First-principles data

SevenNet-0 (machine-learned potential) gives K1 Li1 S1 (P-6m2) a frequency of the lowest Γ-point optical mode (negative values denote imaginary frequencies) of 99.96 cm-1.
DFT (r2SCAN) gives Ga2 Se2 Te1 (I4_1md) (+0.5% uniaxial strain along [001]) a frequency of the lowest Γ-point optical mode (negative values denote imaginary frequencies) of 44.81 cm-1, a mean high-frequency relative permittivity of 6.226, a zero-frequency electronic refractive index (directional average) of 2.495 and a refractive index difference ne − no of -0.092.
DFT (r2SCAN) predicts that Ag1 Cu2 Sb1 Te4 (I-42m) has a frequency of the lowest Γ-point optical mode (negative values denote imaginary frequencies) of 38.30 cm-1.
PET-MAD-S 1.6 (machine-learned potential) predicts that PtSbSe (Pmn21) has a frequency of the lowest Γ-point optical mode (negative values denote imaginary frequencies) of 57.12 cm-1.
HSE06+D3 gives In1 S3 Si1 (P-31m) a frequency of the lowest Γ-point optical mode (negative values denote imaginary frequencies) of 55.29 cm-1.
DFT (r2SCAN) gives TaNb2 (Cmcm) a frequency of the lowest Γ-point optical mode (negative values denote imaginary frequencies) of 92.14 cm-1.
DFT (r2SCAN) predicts that Ga1 In4 Sb5 (Imm2) (-1.2% biaxial strain in the (001) plane) has a frequency of the lowest Γ-point optical mode (negative values denote imaginary frequencies) of 36.46 cm-1.
r2SCAN+D3(BJ) gives magnesium telluride (MgTe) (R-3m) a frequency of the lowest Γ-point optical mode (negative values denote imaginary frequencies) of 63.85 cm-1.
rVV10 predicts that As1 Hg2 I2 (P-1) (at 6 GPa) has a frequency of the lowest Γ-point optical mode (negative values denote imaginary frequencies) of 26.58 cm-1.
hybrid DFT (HSE06) gives TaNbGe (Fmmm) (+2% uniaxial strain along [001], other dimensions held) a frequency of the lowest Γ-point optical mode (negative values denote imaginary frequencies) of 36.75 cm-1.
rigid-ion Morse (force field) predicts that Sr5CaO6 (C2/m) has a frequency of the lowest Γ-point optical mode (negative values denote imaginary frequencies) of 118.1 cm-1.
DFT (PBEsol) gives Al2 In1 N7 Y4 (R3m) a frequency of the lowest Γ-point optical mode (negative values denote imaginary frequencies) of 62.67 cm-1, a mean high-frequency relative permittivity of 8.718 and a zero-frequency electronic refractive index (directional average) of 2.953.
HSE06+D3(BJ) predicts that HfSSe (P3m1) (at 0.5 GPa) has a frequency of the lowest Γ-point optical mode (negative values denote imaginary frequencies) of 25.52 cm-1.
DFT (PBEsol) gives Fe3 Zn1 (Pm-3m) a frequency of the lowest Γ-point optical mode (negative values denote imaginary frequencies) of 204.3 cm-1.
DFT (LDA) predicts that Zr2C (P-3m1) has a frequency of the lowest Γ-point optical mode (negative values denote imaginary frequencies) of 179.1 cm-1.
hybrid DFT (HSE06) gives Nb2FePtSn2 (I-42d) (+1.5% biaxial strain in the (100) plane) a frequency of the lowest Γ-point optical mode (negative values denote imaginary frequencies) of 90.76 cm-1.
DFT (r2SCAN) gives Cl6 Na2 Pb1 Sr1 (R3) a frequency of the lowest Γ-point optical mode (negative values denote imaginary frequencies) of 62.53 cm-1, a mean high-frequency relative permittivity of 2.853, a zero-frequency electronic refractive index (directional average) of 1.689 and a refractive index difference ne − no of -0.013.
MACE-MPA-0 (machine-learned potential) predicts that RbNaIn2Br4 (P2/m) has a frequency of the lowest Γ-point optical mode (negative values denote imaginary frequencies) of -26.93 cm-1.
DFT (r2SCAN) gives ScTaO4 (C2/c) a frequency of the lowest Γ-point optical mode (negative values denote imaginary frequencies) of 105.7 cm-1, a mean high-frequency relative permittivity of 4.878 and a zero-frequency electronic refractive index (directional average) of 2.209.
DFT (r2SCAN) gives GdPd2In (Fm-3m) (+1% biaxial strain in the (001) plane) a frequency of the lowest Γ-point optical mode (negative values denote imaginary frequencies) of 66.37 cm-1.
As measured, unstrained KN3 (I4/mcm) has an electronic permittivity of 2.3. DFT (r2SCAN) predicts that potassium azide (KN3) (R-3m) (+4.5% shear strain between [1-100] and [11-20]) has a frequency of the lowest Γ-point optical mode (negative values denote imaginary frequencies) of 122.3 cm-1, a mean high-frequency relative permittivity of 2.142 and a zero-frequency electronic refractive index (directional average) of 1.464.
DFT (PBEsol) predicts that Hg2GeSiAs4 (I-4) (+1% uniaxial strain along [001]) has a frequency of the lowest Γ-point optical mode (negative values denote imaginary frequencies) of 24.96 cm-1.
DFT (PBEsol) gives Cu1 La2 Ni1 (Amm2) a frequency of the lowest Γ-point optical mode (negative values denote imaginary frequencies) of 70.56 cm-1.
Stillinger-Weber (force field) gives Cd3 Te5 Zn2 (R3m) (+1.5% uniaxial strain along [11-20]) a frequency of the lowest Γ-point optical mode (negative values denote imaginary frequencies) of 29.05 cm-1.